DFT results

Q: What does DFT (r2SCAN) give for As3FO12Sr5 apatite?
A: The electrons per atom (filled shells, F 2p) is 5.8 and the band centre from the valence band top (filled shells, F 2p) is -2.28 eV.

Q: What does DFT (r2SCAN) give for BO3Tl3 (space group P63/m)?
A: The electrons per atom (filled shells, Tl 6s) is 1.6, the band centre from the valence band top (filled shells, Tl 6s) is -4.04 eV, the electrons per atom (filled shells, Tl 6p) is 0.8, the band centre from the valence band top (filled shells, Tl 6p) is -3.48 eV, the electrons per atom (filled shells, B 2p) is 1.1 and the band centre from the valence band top (filled shells, B 2p) is -5.14 eV.

Q: What does r²SCAN+rVV10 give for C6H8CuIN2 (space group P21/c)?
A: The electrons per atom (filled shells, C 2p) is 2.5, the band centre from the valence band top (filled shells, C 2p) is -6.40 eV, the electrons per atom (filled shells, I 5p) is 5.6 and the band centre from the valence band top (filled shells, I 5p) is -2.67 eV.

Q: What does r²SCAN+rVV10 give for La3PSb2 (space group Fddd)?
A: The electrons per atom (filled shells, La 5d) is 1.9, the electrons per atom (filled shells, La 4f) is 0.2, the band centre from the Fermi level (filled shells, La 4f) is -1.20 eV, the electrons per atom (filled shells, Sb 5s) is 1.5, the band centre from the Fermi level (filled shells, Sb 5s) is -8.35 eV and the electrons per atom (filled shells, Sb 5p) is 3.8.

Q: What does DFT (r2SCAN) give for CaMgCu2 (space group Pnma)?
A: The electrons per atom (filled shells, Cu 3d) is 9.9 and the band centre from the Fermi level (filled shells, Cu 3d) is -3.03 eV.

Task: estimate the DFT (r2SCAN) result for Ga4Mg2NiPd (space group Amm2).
Answer: electrons per atom (filled shells, Ni 3d) 8.9, band centre from the Fermi level (filled shells, Ni 3d) -2.05 eV, electrons per atom (filled shells, Pd 4d) 9.4, band centre from the Fermi level (filled shells, Pd 4d) -3.97 eV, electrons per atom (filled shells, Ga 4s) 1.2 and band centre from the Fermi level (filled shells, Ga 4s) -6.58 eV

Task: estimate the DFT (r2SCAN) result for CsNb3O10Ra2 (space group P4/mmm).
Answer: electrons per atom (filled shells, Cs 5p) 5.9, band centre from the valence band top (filled shells, Cs 5p) -6.76 eV, electrons per atom (filled shells, Nb 4d) 2.6, band centre from the valence band top (filled shells, Nb 4d) -3.49 eV, electrons per atom (filled shells, O 2p) 5.0 and band centre from the valence band top (filled shells, O 2p) -2.16 eV

Q: What does DFT (r2SCAN) give for Mg2NiPt (space group Fm-3m)?
A: The electrons per atom (filled shells, Ni 3d) is 9.0, the band centre from the Fermi level (filled shells, Ni 3d) is -1.78 eV, the electrons per atom (filled shells, Pt 5d) is 9.4 and the band centre from the Fermi level (filled shells, Pt 5d) is -3.64 eV.

Q: What does DFT (r2SCAN) give for InSr3Zn2 (space group P4/mmm)?
A: The electrons per atom (filled shells, Zn 3d) is 10, the band centre from the Fermi level (filled shells, Zn 3d) is -7.19 eV, the electrons per atom (filled shells, In 5s) is 1.7, the band centre from the Fermi level (filled shells, In 5s) is -5.08 eV, the electrons per atom (filled shells, In 5p) is 2.9 and the band centre from the Fermi level (filled shells, In 5p) is -1.12 eV.

Q: What does DFT (r2SCAN) give for GaNi4Rh4 (space group I4/mmm)?
A: The electrons per atom (filled shells, Ni 3d) is 8.8, the band centre from the Fermi level (filled shells, Ni 3d) is -1.93 eV, the electrons per atom (filled shells, Rh 4d) is 8.3, the band centre from the Fermi level (filled shells, Rh 4d) is -2.93 eV, the electrons per atom (filled shells, Ga 4s) is 1.2 and the band centre from the Fermi level (filled shells, Ga 4s) is -7.58 eV.

Task: estimate the DFT (r2SCAN) result for Ga4Nb2Zr (space group I4/mmm).
Answer: electrons per atom (filled shells, Zr 4d) 3.0, band centre from the Fermi level (filled shells, Zr 4d) -1.91 eV, electrons per atom (filled shells, Nb 4d) 4.4, band centre from the Fermi level (filled shells, Nb 4d) -2.32 eV, electrons per atom (filled shells, Ga 4s) 1.0 and band centre from the Fermi level (filled shells, Ga 4s) -7.22 eV

Task: estimate the r²SCAN+rVV10 result for Rb2S2Se2U (space group Immm).
Answer: electrons per atom (filled shells, Rb 4p) 6.0, band centre from the valence band top (filled shells, Rb 4p) -10.52 eV, electrons per atom (filled shells, U 6d) 2.9, electrons per atom (filled shells, U 5f) 2.8, band centre from the valence band top (filled shells, U 5f) -1.34 eV and electrons per atom (filled shells, Se 4p) 4.5

Task: estimate the r²SCAN+rVV10 result for Br7Tl3Zr (space group Cm).
Answer: electrons per atom (filled shells, Tl 6s) 1.9, band centre from the valence band top (filled shells, Tl 6s) -3.53 eV, electrons per atom (filled shells, Tl 6p) 0.8, electrons per atom (filled shells, Zr 4d) 2.5, electrons per atom (filled shells, Br 4p) 5.3 and band centre from the valence band top (filled shells, Br 4p) -1.88 eV

Task: estimate the DFT (r2SCAN) result for NdO6SbSr2 (space group P21/c).
Answer: electrons per atom (filled shells, O 2p) 5.1 and band centre from the valence band top (filled shells, O 2p) -1.46 eV

Q: What does r²SCAN+rVV10 give for La8Sb5Sn (space group I-4)?
A: The electrons per atom (filled shells, Sn 5p) is 2.9, the band centre from the Fermi level (filled shells, Sn 5p) is -1.55 eV, the electrons per atom (filled shells, Sb 5s) is 1.5, the band centre from the Fermi level (filled shells, Sb 5s) is -9.29 eV, the electrons per atom (filled shells, Sb 5p) is 3.6 and the band centre from the Fermi level (filled shells, Sb 5p) is -2.58 eV.

Q: What does DFT (r2SCAN) give for Ca8GaRh2 (space group Cm)?
A: The electrons per atom (filled shells, Rh 4d) is 9.1, the band centre from the Fermi level (filled shells, Rh 4d) is -1.85 eV, the electrons per atom (filled shells, Ga 4s) is 1.7, the band centre from the Fermi level (filled shells, Ga 4s) is -5.66 eV, the electrons per atom (filled shells, Ga 4p) is 3.5 and the band centre from the Fermi level (filled shells, Ga 4p) is -1.10 eV.

Q: What does r²SCAN+rVV10 give for C22H4F10N4O2 (space group P-1)?
A: The electrons per atom (filled shells, C 2p) is 2.3, the band centre from the valence band top (filled shells, C 2p) is -5.70 eV, the electrons per atom (filled shells, H 1s) is 0.7, the band centre from the valence band top (filled shells, H 1s) is -5.77 eV, the electrons per atom (filled shells, O 2p) is 4.1 and the band centre from the valence band top (filled shells, O 2p) is -6.23 eV.

Q: What does DFT (r2SCAN) give for CaCoGe2Pt (space group I-4m2)?
A: The electrons per atom (filled shells, Co 3d) is 7.9, the band centre from the Fermi level (filled shells, Co 3d) is -1.98 eV, the electrons per atom (filled shells, Pt 5d) is 9.0, the band centre from the Fermi level (filled shells, Pt 5d) is -4.12 eV, the electrons per atom (filled shells, Ge 4s) is 1.5 and the band centre from the Fermi level (filled shells, Ge 4s) is -9.26 eV.

Task: estimate the r²SCAN+rVV10 result for C12H19Cl2N3OPd (space group P-1).
Answer: electrons per atom (filled shells, C 2p) 2.9, band centre from the valence band top (filled shells, C 2p) -4.89 eV, electrons per atom (filled shells, O 2p) 4.8, band centre from the valence band top (filled shells, O 2p) -3.72 eV, electrons per atom (filled shells, Cl 3p) 5.5 and band centre from the valence band top (filled shells, Cl 3p) -1.71 eV

Q: What does DFT (r2SCAN) give for Ba3MgO9Pt2 (space group P63/mmc)?
A: The electrons per atom (filled shells, Ba 5p) is 5.9, the band centre from the Fermi level (filled shells, Ba 5p) is -11.24 eV, the electrons per atom (filled shells, Pt 5d) is 7.4, the band centre from the Fermi level (filled shells, Pt 5d) is -4.70 eV, the electrons per atom (filled shells, O 2p) is 5.1 and the band centre from the Fermi level (filled shells, O 2p) is -2.93 eV.

Q: What does DFT (r2SCAN) give for Rh4Sc3 (space group R-3)?
A: The electrons per atom (filled shells, Sc 3d) is 1.8, the band centre from the Fermi level (filled shells, Sc 3d) is -2.55 eV, the electrons per atom (filled shells, Rh 4d) is 8.4 and the band centre from the Fermi level (filled shells, Rh 4d) is -2.51 eV.

Q: What does r²SCAN+U give for KO8PuV2 (space group C2/m)?
A: The electrons per atom (filled shells, V 3d) is 2.9, the band centre from the valence band top (filled shells, V 3d) is -3.11 eV, the electrons per atom (filled shells, O 2p) is 4.7 and the band centre from the valence band top (filled shells, O 2p) is -2.20 eV.

Task: estimate the DFT (r2SCAN) result for AgBi2O6Ta (space group P21/c).
Answer: electrons per atom (filled shells, Ag 4d) 9.8, band centre from the valence band top (filled shells, Ag 4d) -2.29 eV, electrons per atom (filled shells, Bi 6s) 1.7, band centre from the valence band top (filled shells, Bi 6s) -8.43 eV, electrons per atom (filled shells, Bi 6p) 1.3 and band centre from the valence band top (filled shells, Bi 6p) -4.18 eV

Task: estimate the DFT (r2SCAN) result for GdO8TlW2 (space group C2/c).
Answer: electrons per atom (filled shells, Tl 6s) 1.9, band centre from the valence band top (filled shells, Tl 6s) -1.98 eV, electrons per atom (filled shells, Tl 6p) 0.5, band centre from the valence band top (filled shells, Tl 6p) -2.97 eV, electrons per atom (filled shells, Gd 5d) 1.1 and band centre from the valence band top (filled shells, Gd 5d) -3.02 eV

Q: What does DFT (r2SCAN) give for Ag3F6Ru (space group P21/c)?
A: The electrons per atom (filled shells, Ag 4d) is 9.9, the band centre from the valence band top (filled shells, Ag 4d) is -2.35 eV, the electrons per atom (filled shells, Ru 4d) is 6.1, the band centre from the valence band top (filled shells, Ru 4d) is -2.28 eV, the electrons per atom (filled shells, F 2p) is 5.6 and the band centre from the valence band top (filled shells, F 2p) is -5.66 eV.

Task: estimate the DFT (r2SCAN) result for Cu2GaGeLa (space group P4/nmm).
Answer: electrons per atom (filled shells, La 5d) 2.3, band centre from the Fermi level (filled shells, La 5d) -2.46 eV, electrons per atom (filled shells, La 4f) 0.2, band centre from the Fermi level (filled shells, La 4f) -1.84 eV, electrons per atom (filled shells, Cu 3d) 9.7 and band centre from the Fermi level (filled shells, Cu 3d) -3.33 eV

Q: What does r²SCAN+U give for F5O7V4 (space group C2)?
A: The electrons per atom (filled shells, V 3d) is 2.8, the band centre from the Fermi level (filled shells, V 3d) is -5.34 eV, the electrons per atom (filled shells, O 2p) is 4.6, the band centre from the Fermi level (filled shells, O 2p) is -4.41 eV, the electrons per atom (filled shells, F 2p) is 5.6 and the band centre from the Fermi level (filled shells, F 2p) is -5.24 eV.

Q: What does DFT (r2SCAN) give for In6Sn5Sr (space group Immm)?
A: The electrons per atom (filled shells, In 5s) is 1.4, the band centre from the Fermi level (filled shells, In 5s) is -4.57 eV, the electrons per atom (filled shells, In 5p) is 1.8, the band centre from the Fermi level (filled shells, In 5p) is -3.43 eV, the electrons per atom (filled shells, Sn 5s) is 1.6 and the band centre from the Fermi level (filled shells, Sn 5s) is -6.60 eV.

Task: estimate the DFT (r2SCAN) result for Mg5PdAg2 (space group Pbam).
Answer: electrons per atom (filled shells, Pd 4d) 9.7, band centre from the Fermi level (filled shells, Pd 4d) -3.20 eV, electrons per atom (filled shells, Ag 4d) 9.9 and band centre from the Fermi level (filled shells, Ag 4d) -5.45 eV

Task: estimate the r²SCAN+rVV10 result for AgSeSn (space group P21/c).
Answer: electrons per atom (filled shells, Se 4p) 4.6 and band centre from the Fermi level (filled shells, Se 4p) -3.54 eV

Q: What does DFT (r2SCAN) give for AsAu4Ge3Sr2 (space group P-4m2)?
A: The electrons per atom (filled shells, As 4s) is 1.9, the band centre from the Fermi level (filled shells, As 4s) is -11.01 eV, the electrons per atom (filled shells, As 4p) is 3.8 and the band centre from the Fermi level (filled shells, As 4p) is -3.63 eV.

Q: What does DFT (r2SCAN) give for BaO24P6Sn4 (space group R-3)?
A: The electrons per atom (filled shells, P 3p) is 1.0, the band centre from the valence band top (filled shells, P 3p) is -4.88 eV, the electrons per atom (filled shells, O 2p) is 5.1 and the band centre from the valence band top (filled shells, O 2p) is -2.56 eV.